Relaxed structures from a DFT study of an extra O atom in amorphous Ta2N

They can include metastable forms, forms that only their symmetry keeps from distorting, and reference structures, such as a clean host or a free molecule. Many lattices were held, and may come from another functional. Learned potentials proposed many of the starting structures, and made any amorphous part.

A cell of the glass with one added O atom (36 N, 1 O and 72 Ta atoms), relaxed in r2SCAN:
109
Lattice="11.782 -0.0307 0.1631 -0.0304 11.4613 0.0412 0.1618 0.0413 11.2557" pbc="T T T"
N 3.657 1.348 0.06
Ta 4.825 3.194 0.151
Ta 1.885 2.393 0.314
Ta 5.451 0.297 0.426
Ta 1.933 6.988 0.387
Ta 10.628 2.297 0.515
Ta 3.437 9.4 0.562
Ta 0.336 4.624 0.681
Ta 6.359 9.009 0.799
N 6.184 6.652 0.943
Ta 9.267 9.453 0.917
Ta 7.56 2.525 1.072
Ta 10.879 7.258 1.425
Ta 0.647 11.261 1.527
N 5.576 1.996 1.703
Ta 3.045 4.72 1.725
Ta 9.408 4.749 1.959
Ta 9.113 0.517 2.201
Ta 3.315 0.804 2.194
Ta 4.43 7.266 2.176
N 6.267 10.583 2.181
N 11.048 1.305 2.327
N 2.809 2.775 2.339
Ta 7.754 7.061 2.27
N 2.465 10.366 2.4
N 2.468 6.566 2.526
N 9.522 8.267 2.648
Ta 5.76 5.007 2.71
N 11.16 4.095 2.828
Ta 1.697 8.503 2.754
Ta 0.827 2.713 2.889
Ta 0.557 5.837 3.203
Ta 4.575 9.864 3.293
Ta 6.133 0.915 3.351
Ta 7.707 9.765 3.493
Ta 10.897 9.455 3.635
N 8.752 5.182 3.855
N 9.406 10.861 4.042
Ta 7.566 3.402 4.099
Ta 11.078 0.721 4.311
Ta 3.582 3.171 4.258
N 5.58 3.297 4.331
Ta 9.88 6.92 4.34
N 7.851 7.701 4.399
Ta 1.594 10.606 4.39
Ta 3.126 6.196 4.49
Ta 5.789 7.636 4.614
Ta 10.248 3.89 4.804
Ta 3.938 0.545 5.081
N 11.836 2.5 5.131
Ta 8.466 0.916 5.174
N 11.376 5.785 5.319
N 10.423 8.593 5.506
Ta 7.826 5.804 5.638
Ta 1.074 4.369 5.72
Ta 0.643 7.753 5.772
N 3.212 4.498 5.912
Ta 5.325 4.883 5.878
Ta 3.431 8.977 5.94
N 4.408 6.989 6.017
Ta 6.215 10.428 5.99
Ta 1.418 1.285 6.074
Ta 5.939 1.927 6.256
Ta 8.413 8.455 6.439
N 2.528 10.935 6.393
N 8.339 10.556 6.452
Ta 10.503 10.428 6.621
Ta 8.123 3.398 7.014
Ta 10.78 2.186 7.057
N 1.19 2.94 7.317
Ta 10.501 5.523 7.295
Ta 3.082 6.091 7.423
N 2.034 8.084 7.421
N 11.882 0.363 7.59
Ta 3.362 3.033 7.61
Ta 5.767 7.588 7.59
N 4.845 9.495 7.648
Ta 1.185 10.065 7.756
Ta 4.092 11.463 7.809
N 6.193 0.382 7.898
Ta 8.339 0.578 7.913
N 7.657 8.216 8.33
Ta 8.087 6.143 8.525
O 2.829 1.258 8.604
Ta 5.574 4.805 8.659
Ta 0.455 4.093 8.806
Ta 0.689 7.166 8.812
N 7.492 4.068 9.029
Ta 3.274 8.744 9.152
Ta 9.472 8.868 9.242
Ta 6.499 2.163 9.337
Ta 9.374 2.974 9.447
N 4.405 3.274 9.376
Ta 11.196 0.439 9.491
Ta 6.194 10.273 9.487
Ta 2.871 4.814 9.941
N 0.876 5.717 10.261
Ta 10.117 5.823 10.34
N 5.18 8.632 10.287
Ta 2.581 11.434 10.269
N 10.86 7.71 10.424
Ta 8.546 0.26 10.633
N 7.95 9.616 10.624
N 10.375 10.372 10.584
Ta 4.853 6.631 10.679
Ta 0.483 9.293 10.681
N 0.659 1.098 10.866
Ta 7.3 5.022 11.066
N 9.185 3.957 11.364

A cell of the glass with one added O atom (36 N, 1 O and 72 Ta atoms), relaxed in r2SCAN:
109
Lattice="11.5272 -0.1312 -0.1711 -0.134 11.6302 0.1434 -0.1839 0.1497 11.1985" pbc="T T T"
N 4.345 2.031 0.099
N 0.597 0.237 0.215
Ta 10.606 3.986 0.241
Ta 1.91 1.947 0.273
Ta 11.16 6.857 0.319
Ta 6.989 7.634 0.34
N 8.541 3.709 0.551
Ta 4.453 6.373 0.562
N 5.141 4.447 0.754
Ta 2.227 8.357 0.809
Ta 1.88 4.917 0.897
N 9.091 7.616 1.005
Ta 4.775 9.899 1.031
Ta 5.861 0.988 1.059
Ta 10.684 1.217 1.144
N 0.196 8.822 1.266
N 2.755 10.336 1.597
Ta 8.77 5.661 1.685
Ta 3.874 3.201 1.83
N 4.059 7.949 1.91
Ta 8.407 11.354 1.95
Ta 0.694 10.715 2.072
Ta 8.184 2.569 2.308
N 10.493 3.166 2.325
Ta 6.021 4.828 2.703
Ta 8.434 8.633 2.703
Ta 3.191 0.398 2.834
N 7.075 0.873 2.839
N 2.282 4.271 2.877
Ta 0.958 2.591 3.031
Ta 3.27 6.186 2.978
Ta 0.221 5.212 3.122
Ta 5.871 7.733 3.205
Ta 0.58 7.941 3.202
Ta 3.261 9.147 3.445
Ta 6.13 10.575 3.385
N 8.018 4.498 3.462
N 11.216 9.854 3.473
Ta 5.472 1.94 3.695
Ta 10.565 0.177 4.043
N 8.551 10.526 4.08
Ta 9.752 3.465 4.376
Ta 8.152 6.407 4.473
Ta 3.186 3.691 4.678
N 3.797 1.435 4.775
N 11.371 1.994 4.804
Ta 10.066 9.004 4.928
Ta 7.745 0.797 5.005
Ta 1.253 10.14 5.066
Ta 2.114 6.555 5.193
Ta 6.851 3.702 5.298
Ta 4.959 5.849 5.333
N 0.538 8.123 5.34
Ta 4.307 11.022 5.301
Ta 1.787 1.249 5.421
N 6.267 7.511 5.371
Ta 10.787 6.263 5.521
Ta 7.305 9.303 5.722
N 3.049 9.342 5.801
N 8.495 2.632 6.05
Ta 0.42 3.95 6.234
N 4.759 3.955 6.167
N 2.293 3 6.534
N 9.267 9.773 6.633
Ta 10.198 1.618 6.698
Ta 4.732 1.793 6.663
Ta 4.629 8.359 6.692
N 1.084 6.001 6.904
Ta 7.208 6.488 7.077
Ta 11.219 10.643 7.107
Ta 9.138 4.491 7.206
Ta 1.586 8.184 7.294
Ta 2.762 4.775 7.499
Ta 9.45 7.953 7.611
Ta 2.701 10.873 7.616
Ta 5.793 11.021 7.626
Ta 7.405 1.868 7.774
Ta 5.75 4.063 8.038
Ta 8.589 10.932 8.124
N 0.104 2.415 8.173
N 3.346 7.438 8.213
Ta 2.15 1.802 8.313
N 4.091 2.72 8.509
Ta -0.189 6.127 8.547
N 9.187 1.359 8.716
N 6.97 5.437 8.942
Ta 6.861 8.758 8.852
N 1.093 11.426 8.853
Ta 5.03 6.487 9.037
N 9.793 4.596 9.202
N 10.317 10.362 9.249
Ta 11.044 0.76 9.392
O 6.893 2.963 9.535
Ta 0.717 3.816 9.529
Ta 3.896 9.139 9.52
Ta 0.459 9.172 9.494
Ta 4.508 0.921 9.632
N 10.299 7.673 9.627
Ta 8.64 6.321 9.681
Ta 2.218 6.642 9.842
Ta 3.678 3.975 10.214
Ta 6.718 11.049 10.499
Ta 8.322 1.92 10.612
N 0.398 5.619 10.575
N 5.686 9.26 10.657
Ta 2.152 11.154 10.68
Ta 9.183 9.423 10.811
Ta 6.646 4.649 10.921
N 8.797 11.529 11.171

A cell of the glass after its guest was taken out (36 N and 72 Ta atoms), relaxed in r2SCAN:
108
Lattice="11.5272 -0.1312 -0.1711 -0.134 11.6302 0.1434 -0.1839 0.1497 11.1985" pbc="T T T"
N 4.156 1.947 0.14
N 0.581 0.239 0.209
Ta 10.609 4.016 0.178
Ta 1.83 1.984 0.308
Ta 11.2 6.875 0.313
Ta 6.925 7.672 0.32
N 8.524 3.66 0.494
Ta 4.45 6.347 0.576
N 5.121 4.4 0.777
Ta 2.268 8.405 0.772
Ta 1.862 4.943 0.924
N 9.061 7.506 0.856
Ta 5.852 1.034 1.025
Ta 4.827 9.918 1.038
Ta 10.623 1.217 1.119
N 0.223 8.839 1.248
N 2.793 10.376 1.571
Ta 8.794 5.579 1.68
Ta 3.819 3.207 1.846
N 4.071 7.949 1.899
Ta 8.362 11.33 1.918
Ta 0.713 10.734 2.067
Ta 8.183 2.556 2.309
N 10.414 3.153 2.32
Ta 8.422 8.575 2.628
Ta 6.002 4.787 2.725
Ta 3.184 0.412 2.827
N 7.058 0.874 2.826
N 2.256 4.287 2.897
Ta 0.886 2.636 3.027
Ta 3.282 6.188 3.004
Ta 0.216 5.251 3.176
Ta 5.877 7.725 3.222
Ta 0.602 7.954 3.186
Ta 3.278 9.15 3.43
Ta 6.124 10.58 3.402
N 8.004 4.479 3.484
N 11.23 9.855 3.459
Ta 5.455 1.924 3.683
Ta 10.547 0.171 4.017
N 8.555 10.497 4.042
Ta 9.723 3.48 4.426
Ta 8.159 6.39 4.464
Ta 3.16 3.693 4.681
N 3.769 1.436 4.756
N 11.344 1.984 4.795
Ta 10.058 8.978 4.887
Ta 7.744 0.797 5.015
Ta 1.252 10.119 5.07
Ta 2.09 6.545 5.221
Ta 6.817 3.674 5.323
Ta 4.964 5.83 5.329
Ta 4.283 11.017 5.286
Ta 1.764 1.231 5.395
N 6.271 7.498 5.377
N 0.527 8.107 5.352
Ta 10.787 6.248 5.55
Ta 7.323 9.284 5.698
N 3.046 9.327 5.809
N 8.476 2.64 6.067
N 4.766 3.958 6.199
Ta 0.426 3.943 6.265
N 2.275 2.979 6.509
Ta 4.705 1.8 6.63
N 9.306 9.753 6.598
Ta 10.18 1.636 6.715
Ta 4.632 8.337 6.692
N 1.092 5.979 6.957
Ta 7.208 6.481 7.091
Ta 11.251 10.643 7.108
Ta 1.62 8.177 7.319
Ta 8.979 4.417 7.416
Ta 2.827 4.726 7.495
Ta 9.447 7.957 7.621
Ta 2.722 10.867 7.618
Ta 5.786 10.98 7.574
Ta 7.335 1.754 7.787
Ta 5.807 3.968 8.131
Ta 8.619 10.92 8.078
N 0.095 2.448 8.173
N 3.407 7.426 8.239
Ta 2.135 1.806 8.292
Ta 11.272 6.004 8.399
N 4.013 2.779 8.476
N 9.179 1.367 8.684
Ta 6.886 8.775 8.849
N 1.133 11.438 8.875
N 7.117 5.305 8.969
Ta 5.127 6.497 9.049
N 10.34 10.385 9.245
N 9.86 4.539 9.28
Ta 11.043 0.775 9.387
Ta 4.685 1.07 9.54
Ta 0.737 3.838 9.533
Ta 3.912 9.136 9.544
Ta 0.51 9.214 9.51
N 10.34 7.706 9.627
Ta 8.557 6.501 9.829
Ta 2.253 6.642 9.835
Ta 3.725 3.972 10.233
Ta 6.739 11.129 10.443
Ta 8.351 1.972 10.572
N 0.438 5.659 10.562
N 5.724 9.352 10.621
Ta 2.256 11.248 10.69
Ta 9.192 9.448 10.755
Ta 6.633 4.659 10.958
N 8.778 11.538 11.147

A cell of the glass with one added O atom (36 N, 1 O and 72 Ta atoms), relaxed in r2SCAN:
109
Lattice="11.5952 0.0112 0.1437 0.0127 11.5735 0.2392 0.1393 0.2396 11.2834" pbc="T T T"
Ta 4.742 2.812 0.17
N 1.585 6.493 0.246
Ta 6.447 5.361 0.365
Ta 11.182 7.282 0.474
Ta 0.823 10.283 0.549
Ta 3.938 10.073 0.578
N 6.461 1.667 0.906
Ta 3.448 5.523 0.892
Ta 9.42 9.709 0.891
N 9.255 7.541 1.189
O 5.501 8.849 1.163
Ta 2.418 1.15 1.284
Ta 1.002 3.847 1.388
N 10.798 5.062 1.486
N 5.126 4.356 1.625
Ta 7.997 0.414 1.701
Ta 7.323 7.831 1.71
Ta 8.645 5.378 1.934
Ta 1.861 7.702 1.888
Ta 9.95 2.929 2.235
Ta 4.915 0.752 2.349
N 7.951 9.802 2.404
Ta 6.71 3.028 2.583
Ta 4.374 7.8 2.624
Ta 11.557 0.542 2.761
Ta 3.722 3.343 2.891
Ta 11.517 9.145 3.099
Ta 2.777 10.345 3.136
Ta 5.862 5.625 3.226
N 8.323 2.011 3.419
Ta 10.997 5.926 3.408
Ta 6.082 9.901 3.419
N 6.43 7.681 3.592
Ta 2.113 5.504 3.793
N 0.896 7.37 3.819
N 9.909 7.949 3.824
N 5.337 3.907 4.223
Ta 9.098 9.92 4.178
Ta 2.503 1.235 4.296
N 4.262 9.08 4.311
Ta 6.981 0.557 4.372
Ta 0.334 3.193 4.478
N 2.46 3.387 4.544
Ta 8.646 3.976 4.525
Ta 8.311 6.895 4.567
Ta 9.713 1.175 4.667
N 0.389 5.203 5.032
Ta 2.375 8.256 4.997
N 2.46 10.606 5.283
Ta 0.449 10.761 5.26
Ta 5.406 2.39 5.526
Ta 5.452 7.7 5.456
Ta 4.189 5.236 5.635
Ta 11.03 7.946 5.606
Ta 4.54 10.933 5.726
N 10.267 2.853 5.833
N 8.454 11.325 5.82
N 3.725 1.279 5.986
Ta 10.253 5.267 6.379
Ta 7.125 9.753 6.438
N 7.263 2.918 6.453
Ta 2.627 3.066 6.635
Ta 6.903 5.116 6.617
Ta 1.531 5.786 6.742
N 5.134 9.099 7.022
Ta 11.557 1.414 7.074
N 5.246 6.37 7.189
Ta 9.816 10.645 7.266
Ta 7.293 0.629 7.392
Ta 8.957 7.89 7.397
Ta 1.01 8.91 7.491
Ta 9.06 3.003 7.638
N 0.295 10.907 7.726
N 9.477 0.995 7.783
Ta 3.594 7.648 7.78
Ta 4.147 1.076 8.005
N 1.847 1.738 8.07
Ta 0.406 3.632 8.419
N 1.546 7.093 8.448
Ta 6.533 7.686 8.352
N 2.76 9.499 8.449
Ta 6.244 2.935 8.455
N 10.14 4.636 8.537
Ta 11.057 6.641 8.741
Ta 4.764 10.125 8.835
Ta 8.153 5.244 9.005
Ta 5.035 5.371 9.113
Ta 1.881 11.297 9.118
Ta 7.79 9.96 9.516
N 4.712 1.989 9.717
Ta 10.799 9.505 9.652
Ta 9.254 0.73 9.817
Ta 1.968 5.539 9.817
N 3.684 6.914 9.844
Ta 2.59 2.606 9.919
N 6.443 4.155 10.16
Ta 2.273 8.505 10.277
N 3.601 4.408 10.423
Ta 8.776 7.513 10.428
Ta 6.14 0.563 10.507
N 0.81 3.652 10.565
N 1.79 0.792 10.689
Ta 5.283 7.884 10.741
Ta 10.557 4.723 10.806
N 10.841 11.267 10.949
Ta 8.113 3.095 11.095
N 8.577 5.301 11.074
Ta 11.431 1.723 11.346
N 7.968 11.187 11.261

A cell of the glass after its guest was taken out (36 N and 72 Ta atoms), relaxed in r2SCAN:
108
Lattice="11.5952 0.0112 0.1437 0.0127 11.5735 0.2392 0.1393 0.2396 11.2834" pbc="T T T"
Ta 4.748 2.829 0.175
N 1.563 6.455 0.252
Ta 6.433 5.398 0.412
Ta 11.18 7.284 0.476
Ta 3.954 10.022 0.516
Ta 0.832 10.28 0.54
Ta 3.461 5.554 0.841
N 6.46 1.672 0.921
Ta 9.444 9.718 0.919
N 9.262 7.549 1.184
Ta 2.408 1.141 1.293
Ta 0.991 3.873 1.391
N 10.778 5.05 1.494
Ta 8.018 0.436 1.707
N 5.102 4.377 1.652
Ta 7.319 7.873 1.748
Ta 1.873 7.679 1.88
Ta 8.639 5.411 1.951
Ta 9.945 2.938 2.244
Ta 4.523 7.879 2.285
Ta 4.921 0.752 2.373
N 7.947 9.821 2.395
Ta 6.713 3.036 2.585
Ta 11.517 0.491 2.761
Ta 3.719 3.346 2.901
Ta 11.542 9.118 3.084
Ta 2.828 10.322 3.106
Ta 5.877 5.633 3.288
Ta 10.988 5.923 3.414
Ta 6.096 9.92 3.397
N 8.313 2.04 3.458
N 6.424 7.668 3.598
Ta 2.112 5.482 3.784
N 0.909 7.349 3.814
N 9.912 7.946 3.829
N 5.344 3.88 4.225
N 4.243 9.057 4.166
Ta 9.138 9.94 4.171
Ta 2.505 1.215 4.304
Ta 6.989 0.562 4.388
Ta 0.355 3.187 4.469
Ta 8.634 4.012 4.539
N 2.481 3.385 4.57
Ta 8.306 6.933 4.618
Ta 9.713 1.186 4.68
N 0.394 5.186 5.028
Ta 2.359 8.266 4.989
N 2.478 10.579 5.246
Ta 0.458 10.739 5.258
Ta 5.343 7.726 5.37
Ta 5.401 2.377 5.54
Ta 4.169 5.187 5.634
Ta 11.033 7.941 5.609
Ta 4.544 10.938 5.716
N 10.283 2.867 5.837
N 8.46 11.322 5.83
N 3.716 1.263 6.003
Ta 10.264 5.264 6.391
Ta 7.122 9.737 6.407
N 7.24 2.928 6.472
Ta 6.878 5.103 6.634
Ta 2.637 3.045 6.662
Ta 1.523 5.77 6.75
N 5.103 9.11 6.968
Ta 11.554 1.406 7.087
N 5.211 6.357 7.135
Ta 9.811 10.65 7.281
Ta 7.287 0.605 7.404
Ta 9.03 7.921 7.466
Ta 0.988 8.898 7.503
Ta 9.053 3.012 7.631
N 0.296 10.899 7.732
N 9.467 1.005 7.783
Ta 3.577 7.628 7.764
Ta 4.159 1.059 8.021
N 1.84 1.727 8.086
Ta 6.512 7.699 8.202
Ta 0.393 3.621 8.427
Ta 6.242 2.927 8.482
N 10.126 4.639 8.548
N 1.555 7.083 8.454
N 2.752 9.484 8.453
Ta 11.064 6.635 8.768
Ta 4.768 10.098 8.806
Ta 8.14 5.262 9.014
Ta 5.03 5.397 9.123
Ta 1.879 11.28 9.12
Ta 7.721 9.944 9.61
N 4.717 1.98 9.73
Ta 10.798 9.505 9.674
Ta 9.259 0.745 9.817
Ta 1.971 5.521 9.808
Ta 2.593 2.593 9.928
N 3.713 6.921 9.883
N 6.437 4.184 10.18
Ta 2.281 8.476 10.275
N 3.606 4.4 10.41
Ta 8.756 7.533 10.454
Ta 6.12 0.552 10.553
N 0.81 3.651 10.571
N 1.789 0.791 10.697
Ta 5.354 7.948 10.746
Ta 10.537 4.708 10.809
N 10.846 11.272 10.954
Ta 8.099 3.111 11.105
N 8.562 5.317 11.09
N 8.003 11.219 11.271
Ta 11.428 1.722 11.354

A cell of the glass with one added O atom (36 N, 1 O and 72 Ta atoms), relaxed in r2SCAN:
109
Lattice="11.5952 0.0112 0.1437 0.0127 11.5735 0.2392 0.1393 0.2396 11.2834" pbc="T T T"
Ta 4.726 2.82 0.263
N 1.604 6.491 0.321
Ta 11.23 7.33 0.438
Ta 6.449 5.392 0.454
Ta 3.753 10.247 0.606
Ta 0.839 10.32 0.63
Ta 6.451 9.89 0.764
N 6.505 1.722 0.882
Ta 3.456 5.553 0.989
Ta 9.479 9.788 0.992
N 9.36 7.594 1.233
Ta 2.391 1.24 1.425
Ta 1.006 3.89 1.442
N 10.802 5.084 1.541
N 5.124 4.364 1.69
Ta 8.037 0.538 1.896
Ta 8.664 5.356 1.994
Ta 1.892 7.704 1.964
Ta 7.469 7.8 1.977
Ta 4.991 0.672 2.203
Ta 10.008 2.962 2.243
Ta 4.551 7.963 2.308
Ta 6.781 3.086 2.524
N 7.959 9.925 2.531
Ta 11.412 0.43 2.77
Ta 3.777 3.306 2.988
Ta 11.552 9.089 3.172
Ta 2.756 10.318 3.22
Ta 5.828 5.616 3.342
N 8.299 2.074 3.461
Ta 11.016 5.896 3.494
Ta 6.106 9.965 3.625
N 6.436 7.639 3.717
Ta 2.149 5.449 3.836
N 0.912 7.298 3.903
N 9.942 7.95 3.917
N 4.264 9.03 4.225
N 5.448 3.809 4.277
Ta 9.143 9.892 4.271
Ta 2.557 1.167 4.395
Ta 0.42 3.059 4.378
N 2.547 3.362 4.637
Ta 8.668 3.932 4.562
Ta 9.532 1.128 4.725
Ta 8.347 6.84 4.684
N 0.427 5.057 5.039
Ta 2.397 8.19 5.045
Ta 0.444 10.794 5.245
N 2.487 10.536 5.397
Ta 5.39 7.698 5.468
Ta 5.486 2.33 5.608
Ta 4.232 5.112 5.716
Ta 11.053 7.92 5.742
N 10.285 2.792 5.758
N 8.438 11.249 5.836
Ta 4.507 10.833 5.876
N 3.803 1.245 6.03
N 7.329 2.85 6.435
Ta 10.327 5.227 6.427
Ta 7.12 9.734 6.458
Ta 6.947 5.146 6.638
Ta 2.637 3.047 6.695
Ta 1.535 5.707 6.758
Ta 11.588 1.443 7.034
N 5.117 9.096 7.091
N 5.236 6.339 7.199
Ta 7.378 0.619 7.335
Ta 9.892 10.559 7.284
Ta 8.838 7.774 7.421
Ta 1.184 9.082 7.446
Ta 9.141 3.027 7.647
N 9.538 0.973 7.721
N 0.419 11.009 7.696
Ta 3.615 7.669 7.782
N 10.77 8.559 7.785
Ta 4.203 1.104 8.055
N 1.905 1.753 8.159
O 1.554 7.06 8.34
Ta 6.291 2.994 8.437
Ta 6.439 7.714 8.358
Ta 0.401 3.634 8.483
N 10.133 4.672 8.611
N 2.837 9.494 8.615
Ta 11.023 6.646 8.757
Ta 4.86 10.169 8.962
Ta 8.139 5.267 9.058
Ta 4.987 5.404 9.189
Ta 1.933 11.346 9.19
Ta 7.848 9.977 9.444
N 4.715 2.084 9.741
Ta 10.868 9.549 9.74
Ta 9.317 0.816 9.782
N 3.653 6.974 9.849
Ta 1.97 5.58 9.873
Ta 2.595 2.634 10.009
N 6.45 4.215 10.184
Ta 6.301 0.771 10.29
Ta 2.425 8.583 10.449
N 3.58 4.461 10.52
N 0.82 3.686 10.617
Ta 8.673 7.556 10.572
N 1.873 0.795 10.793
Ta 10.57 4.761 10.847
Ta 5.409 7.893 10.775
N 10.88 11.292 10.956
Ta 8.141 3.121 11.115
N 8.584 5.353 11.128
N 8.136 11.296 11.29
Ta 11.442 1.745 11.37

A cell of the glass after its guest was taken out (36 N and 72 Ta atoms), relaxed in r2SCAN:
108
Lattice="11.5952 0.0112 0.1437 0.0127 11.5735 0.2392 0.1393 0.2396 11.2834" pbc="T T T"
Ta 4.737 2.842 0.248
N 1.627 6.512 0.3
Ta 6.443 5.417 0.449
Ta 11.238 7.31 0.439
Ta 3.736 10.205 0.572
Ta 0.833 10.316 0.633
Ta 6.439 9.871 0.751
N 6.503 1.721 0.881
Ta 9.473 9.774 0.985
Ta 3.425 5.497 1.051
N 9.363 7.579 1.226
Ta 2.422 1.207 1.398
Ta 0.992 3.833 1.461
N 10.816 5.068 1.542
N 5.147 4.363 1.699
Ta 8.028 0.532 1.902
Ta 1.92 7.702 1.946
Ta 8.673 5.354 1.983
Ta 7.473 7.802 1.974
Ta 5.003 0.664 2.18
Ta 10.007 2.952 2.245
Ta 4.56 7.946 2.354
Ta 6.791 3.087 2.517
N 7.965 9.919 2.537
Ta 11.46 0.455 2.793
Ta 3.803 3.288 2.993
Ta 11.564 9.085 3.171
Ta 2.749 10.321 3.198
Ta 5.857 5.612 3.349
N 8.293 2.067 3.47
Ta 11.03 5.885 3.492
Ta 6.113 9.97 3.63
N 6.458 7.643 3.729
Ta 2.147 5.433 3.857
N 0.925 7.292 3.883
N 9.954 7.955 3.911
N 4.278 9.022 4.24
N 5.458 3.814 4.293
Ta 9.144 9.892 4.291
Ta 2.543 1.184 4.379
Ta 0.384 3.074 4.431
N 2.519 3.358 4.619
Ta 8.671 3.929 4.562
Ta 9.534 1.133 4.728
Ta 8.367 6.829 4.656
Ta 2.392 8.199 5.022
N 0.436 5.088 5.074
Ta 0.447 10.792 5.259
N 2.483 10.541 5.366
Ta 5.432 7.7 5.485
Ta 5.48 2.335 5.621
Ta 4.268 5.121 5.706
N 10.275 2.798 5.79
Ta 11.057 7.922 5.753
Ta 4.47 10.81 5.867
N 8.448 11.265 5.855
N 3.796 1.236 6.014
N 7.341 2.854 6.437
Ta 10.317 5.222 6.423
Ta 7.109 9.776 6.467
Ta 6.963 5.154 6.627
Ta 2.631 3.07 6.69
Ta 1.524 5.808 6.818
Ta 11.589 1.428 7.079
N 5.144 9.118 7.093
N 5.242 6.334 7.21
Ta 8.798 7.758 7.343
Ta 9.895 10.551 7.296
Ta 7.408 0.648 7.36
Ta 1.184 9.01 7.447
Ta 9.13 3.029 7.662
N 0.401 10.989 7.738
N 9.551 0.974 7.754
Ta 3.634 7.686 7.814
N 10.713 8.563 7.801
Ta 4.207 1.115 8.042
N 1.911 1.758 8.143
Ta 6.272 3.006 8.423
Ta 6.449 7.702 8.395
Ta 0.406 3.653 8.474
N 2.845 9.504 8.542
N 10.146 4.688 8.613
Ta 11.047 6.676 8.752
Ta 4.849 10.169 8.97
Ta 8.146 5.274 9.059
Ta 4.979 5.386 9.17
Ta 1.953 11.326 9.167
Ta 7.852 9.99 9.443
N 4.716 2.093 9.732
Ta 10.906 9.545 9.746
Ta 9.318 0.817 9.81
Ta 1.965 5.603 9.844
N 3.597 6.972 9.774
Ta 2.597 2.645 9.999
N 6.448 4.227 10.183
Ta 6.285 0.77 10.31
Ta 2.299 8.563 10.352
N 3.579 4.472 10.528
N 0.826 3.684 10.615
Ta 8.665 7.578 10.559
N 1.874 0.788 10.767
Ta 5.302 7.89 10.774
Ta 10.567 4.741 10.851
N 10.873 11.282 10.972
Ta 8.126 3.129 11.116
N 8.583 5.367 11.127
N 8.128 11.287 11.297
Ta 11.458 1.744 11.366

A cell of the glass with one added O atom (36 N, 1 O and 72 Ta atoms), relaxed in r2SCAN:
109
Lattice="11.5952 0.0112 0.1437 0.0127 11.5735 0.2392 0.1393 0.2396 11.2834" pbc="T T T"
Ta 4.682 2.845 0.288
Ta 6.452 5.434 0.441
N 1.518 6.385 0.358
Ta 3.489 10.501 0.369
Ta 11.148 7.3 0.554
Ta 0.731 10.287 0.669
Ta 6.299 9.992 0.815
N 6.46 1.773 0.909
Ta 3.507 5.661 0.883
Ta 9.397 9.764 0.985
N 9.269 7.597 1.27
Ta 2.358 1.336 1.436
Ta 1.068 4.094 1.422
N 10.743 5.102 1.537
N 5.086 4.42 1.67
Ta 7.958 0.554 1.938
Ta 8.617 5.396 2.025
Ta 1.814 7.679 1.975
Ta 7.38 7.811 1.966
N 4.643 10.212 2.139
Ta 4.961 0.702 2.276
Ta 10.001 2.994 2.268
Ta 4.421 8.052 2.414
N 7.909 9.948 2.497
Ta 6.747 3.133 2.555
Ta 11.44 0.48 2.881
Ta 3.72 3.377 2.967
Ta 11.505 9.137 3.22
Ta 2.748 10.314 3.227
Ta 5.729 5.661 3.317
N 8.283 2.152 3.465
Ta 10.967 5.896 3.51
N 6.293 7.672 3.713
Ta 6.149 9.841 3.755
Ta 2.109 5.495 3.899
N 0.841 7.326 3.911
N 9.863 7.972 3.924
Ta 2.547 1.24 4.337
N 5.406 3.85 4.266
Ta 9.079 9.954 4.274
N 4.139 9.086 4.426
Ta 0.355 3.11 4.45
Ta 8.666 4.002 4.581
Ta 9.464 1.142 4.72
N 2.51 3.402 4.654
Ta 8.248 6.954 4.721
N 0.382 5.121 5.106
Ta 2.362 8.047 5.09
Ta 0.417 10.753 5.316
O 2.463 10.782 5.327
Ta 5.303 7.684 5.532
Ta 5.434 2.358 5.599
Ta 11.013 7.922 5.692
N 10.257 2.777 5.8
Ta 4.21 5.087 5.752
Ta 4.608 10.896 5.889
N 8.408 11.276 5.888
N 3.759 1.283 6.031
N 7.281 2.863 6.442
Ta 10.277 5.313 6.467
Ta 7.127 9.714 6.49
Ta 2.585 3.038 6.722
Ta 6.897 5.138 6.655
Ta 1.526 5.777 6.825
Ta 11.533 1.429 7.064
N 5.096 9.098 7.12
N 5.203 6.344 7.244
Ta 7.273 0.639 7.335
Ta 9.806 10.644 7.343
Ta 9.076 3.048 7.631
Ta 9.024 7.919 7.57
Ta 0.966 8.908 7.556
N 9.467 1.033 7.794
N 0.292 10.917 7.759
Ta 3.56 7.646 7.882
Ta 4.144 1.099 8.06
N 1.822 1.703 8.154
Ta 6.495 7.707 8.342
Ta 6.244 3.014 8.454
Ta 0.378 3.595 8.511
N 1.534 7.097 8.532
N 2.735 9.507 8.52
N 10.136 4.657 8.608
Ta 11.066 6.648 8.857
Ta 4.827 10.146 8.931
Ta 8.161 5.28 9.052
Ta 5.006 5.44 9.223
Ta 1.858 11.285 9.176
Ta 7.812 10.002 9.48
N 4.695 2.089 9.749
Ta 9.303 0.815 9.835
Ta 10.795 9.542 9.765
Ta 1.955 5.529 9.876
Ta 2.598 2.592 9.997
N 3.662 6.94 10.011
Ta 6.281 0.802 10.234
N 6.448 4.237 10.184
Ta 2.25 8.485 10.349
N 3.593 4.429 10.479
N 0.827 3.678 10.635
Ta 8.701 7.571 10.554
N 1.917 0.696 10.826
Ta 10.533 4.724 10.845
Ta 5.372 7.979 10.794
N 10.819 11.33 11.04
Ta 8.095 3.148 11.126
N 8.566 5.36 11.14
N 8.055 11.325 11.338
Ta 11.467 1.762 11.443
